Relaxed structures from a DFT study of the etch step (*O)SiF3 + CF4(g) → *OCF3 + SiF4(g) (CF4 breaking the last Si-O back bond; once the site has reacted with 1 HF) on α-quartz SiO2(0001) with 9.7 F per nm²

They can include metastable forms, forms that only their symmetry keeps from distorting, and reference structures, such as a clean host or a free molecule. Many lattices were held, and may come from another functional. Learned potentials proposed many of the starting structures, and made any amorphous part.

A slab (1 C, 15 F, 15 H, 70 O and 34 Si atoms), relaxed in r2SCAN+rVV10 with the first 56 atoms held:
135
Lattice="12.8783 0 0 -6.4392 11.153 0 0 0 25" pbc="T T F"
O 4.898 0.035 6
H 0.004 0.703 6.009
O 0.299 1.628 6
H 8.283 2.296 6.009
O 8.578 3.221 6
H 3.683 3.89 6.009
O 3.978 4.815 6
H -0.916 5.483 6.009
O -0.621 6.408 6
H 7.363 7.076 6.009
O 7.658 8.001 6
H 2.764 8.669 6.009
O 3.058 9.595 6
H -1.836 10.263 6.009
H 6.634 0.006 6.192
H 2.035 1.599 6.192
H 10.314 3.192 6.192
H 5.714 4.786 6.192
H 1.115 6.379 6.192
H -3.484 7.972 6.192
H 4.794 9.565 6.192
O 7.541 0.274 6.441
O 2.942 1.867 6.441
O -1.658 3.46 6.441
O 6.621 5.053 6.441
O 2.022 6.647 6.441
O -2.578 8.24 6.441
O 5.701 9.833 6.441
Si 4.106 0.968 7.098
Si -0.493 2.562 7.098
Si 7.786 4.155 7.098
Si 3.187 5.748 7.098
Si -1.413 7.341 7.098
Si 6.866 8.935 7.098
Si 2.267 10.528 7.098
O 9.677 0.513 7.697
O 5.077 2.107 7.697
O 0.478 3.7 7.697
O 8.757 5.293 7.697
O 4.157 6.887 7.697
O -0.442 8.48 7.697
O -5.042 10.073 7.697
O -0.869 1.538 8.291
O 7.41 3.131 8.291
O 2.81 4.724 8.291
O -1.789 6.317 8.291
O 6.49 7.911 8.291
O 1.891 9.504 8.291
O -2.709 11.097 8.291
Si 10.744 0.739 8.89
Si 6.144 2.333 8.89
Si 1.545 3.926 8.89
Si -3.054 5.519 8.89
Si 5.225 7.113 8.89
Si 0.625 8.706 8.89
Si -3.974 10.299 8.89
O 6.625 0.918 9.498
O 2.057 2.535 9.534
O 10.337 4.109 9.48
O 5.728 5.701 9.483
O 1.125 7.297 9.485
O -3.476 8.891 9.499
O 4.798 10.471 9.47
O 1.772 0 10.073
O 10.058 1.577 10.092
O 5.448 3.166 10.09
O 0.837 4.772 10.079
O 9.131 6.356 10.09
O 4.481 7.932 10.061
O -0.081 9.541 10.088
Si 4.419 9.429 10.649
Si 1.724 1.475 10.717
Si 10.011 3.078 10.682
Si 5.395 4.667 10.679
Si 0.8 6.265 10.685
Si -3.821 7.853 10.692
Si -0.133 11.033 10.695
O 2.937 9.723 11.212
O 4.845 0.142 11.338
O 0.257 1.757 11.32
O 8.537 3.354 11.273
O 3.928 4.926 11.295
O -0.662 6.55 11.309
O 7.581 8.11 11.282
O 7.381 0.086 11.884
O 2.811 1.634 11.919
O -1.789 3.281 11.871
O 6.482 4.862 11.858
O 1.898 6.463 11.855
O -2.737 8.049 11.885
O 5.455 9.58 11.865
Si 6.833 8.977 12.443
Si 4.12 0.939 12.537
Si -0.483 2.572 12.503
Si 7.799 4.162 12.463
Si 3.21 5.765 12.479
Si -1.409 7.362 12.491
Si 2.27 10.52 12.45
O -5.21 10.268 12.886
O 9.708 0.486 13.042
O 0.498 3.704 13.111
O 8.766 5.297 13.078
O 4.204 6.89 13.069
O -0.44 8.494 13.12
O 5.069 2.024 13.245
H -4.301 10.191 13.198
O 7.426 3.131 13.64
O 1.932 9.48 13.636
O -2.717 10.922 13.642
O -0.893 1.585 13.708
O 2.826 4.765 13.685
O -1.793 6.351 13.69
O 6.524 7.971 13.674
Si 10.791 0.654 14.224
Si 1.63 3.863 14.246
Si -3.024 5.492 14.246
Si 5.326 7.06 14.217
Si 0.735 8.597 14.222
Si 6.289 2.219 14.289
F 6.931 0.824 14.64
F 2.226 2.46 14.642
F 5.904 5.649 14.619
F 1.279 7.164 14.579
F 10.388 4.099 14.742
F 4.924 10.407 14.651
C -2.841 10.796 14.987
F -2.553 9.534 15.317
F -4.087 11.04 15.388
F 10.108 1.281 15.485
F 1.007 4.478 15.541
F 9.197 6.224 15.465
F 4.672 7.671 15.5
F 0.193 9.224 15.548
F 5.759 2.869 15.606
F 4.416 0.46 15.653

A slab (1 C, 15 F, 15 H, 70 O and 34 Si atoms), relaxed in r2SCAN+rVV10 with the first 56 atoms held:
135
Lattice="12.8783 0 0 -6.4392 11.153 0 0 0 25" pbc="T T F"
O 4.898 0.035 6
H 0.004 0.703 6.009
O 0.299 1.628 6
H 8.283 2.296 6.009
O 8.578 3.221 6
H 3.683 3.89 6.009
O 3.978 4.815 6
H -0.916 5.483 6.009
O -0.621 6.408 6
H 7.363 7.076 6.009
O 7.658 8.001 6
H 2.764 8.669 6.009
O 3.058 9.595 6
H -1.836 10.263 6.009
H 6.634 0.006 6.192
H 2.035 1.599 6.192
H 10.314 3.192 6.192
H 5.714 4.786 6.192
H 1.115 6.379 6.192
H -3.484 7.972 6.192
H 4.794 9.565 6.192
O 7.541 0.274 6.441
O 2.942 1.867 6.441
O -1.658 3.46 6.441
O 6.621 5.053 6.441
O 2.022 6.647 6.441
O -2.578 8.24 6.441
O 5.701 9.833 6.441
Si 4.106 0.968 7.098
Si -0.493 2.562 7.098
Si 7.786 4.155 7.098
Si 3.187 5.748 7.098
Si -1.413 7.341 7.098
Si 6.866 8.935 7.098
Si 2.267 10.528 7.098
O 9.677 0.513 7.697
O 5.077 2.107 7.697
O 0.478 3.7 7.697
O 8.757 5.293 7.697
O 4.157 6.887 7.697
O -0.442 8.48 7.697
O -5.042 10.073 7.697
O -0.869 1.538 8.291
O 7.41 3.131 8.291
O 2.81 4.724 8.291
O -1.789 6.317 8.291
O 6.49 7.911 8.291
O 1.891 9.504 8.291
O -2.709 11.097 8.291
Si 10.744 0.739 8.89
Si 6.144 2.333 8.89
Si 1.545 3.926 8.89
Si -3.054 5.519 8.89
Si 5.225 7.113 8.89
Si 0.625 8.706 8.89
Si -3.974 10.299 8.89
O 6.643 0.919 9.486
O 2.057 2.535 9.539
O 10.333 4.11 9.485
O 5.724 5.7 9.486
O 1.125 7.297 9.487
O -3.468 8.894 9.494
O 4.796 10.472 9.474
O 10.054 1.577 10.09
O 5.45 3.165 10.092
O 0.84 4.771 10.08
O 9.122 6.363 10.084
O 4.476 7.931 10.059
O -0.078 9.543 10.087
O -4.674 11.149 10.074
Si 4.415 9.427 10.649
Si 1.724 1.47 10.719
Si 10.001 3.076 10.682
Si 5.394 4.665 10.681
Si 0.802 6.263 10.686
Si -3.814 7.861 10.693
Si -0.131 11.039 10.682
O 2.933 9.721 11.214
O 4.842 0.168 11.295
O 0.251 1.754 11.315
O 8.529 3.349 11.277
O 3.928 4.92 11.301
O -0.661 6.534 11.309
O 7.59 8.153 11.28
O 7.376 0.089 11.881
O 2.794 1.617 11.937
O -1.8 3.276 11.873
O 6.482 4.868 11.859
O 1.899 6.463 11.857
O -2.727 8.034 11.878
O 5.45 9.571 11.866
Si 2.264 10.524 12.448
Si 4.122 0.926 12.522
Si -0.486 2.578 12.493
Si 7.795 4.162 12.467
Si 3.209 5.762 12.482
Si -1.405 7.352 12.489
Si 6.835 8.983 12.453
O -5.13 10.219 12.91
O 9.71 0.488 13.035
O 0.491 3.713 13.096
O 8.768 5.294 13.079
O 4.205 6.886 13.072
O -0.427 8.481 13.107
O 5.059 2.045 13.209
O 7.415 3.136 13.648
O 1.928 9.496 13.644
O -2.589 10.895 13.624
O -0.882 1.584 13.704
O 2.817 4.769 13.693
O -1.786 6.344 13.693
O 6.515 7.985 13.689
H -5.152 10.511 13.828
Si 10.788 0.667 14.216
Si 1.605 3.885 14.247
Si -3.017 5.482 14.244
Si 5.322 7.062 14.222
Si 0.728 8.611 14.223
Si 6.262 2.224 14.273
F 6.898 0.829 14.63
F 5.909 5.656 14.627
F 1.285 7.19 14.611
F 4.949 10.428 14.648
F 2.176 2.481 14.675
F 10.397 4.084 14.726
C -2.819 10.734 14.922
F -2.621 9.459 15.256
F -4.105 11.027 15.263
F 10.106 1.288 15.478
F 0.958 4.524 15.519
F 9.208 6.199 15.474
F 4.664 7.672 15.505
F 0.158 9.253 15.53
F 5.716 2.865 15.589
F 4.394 0.352 15.692
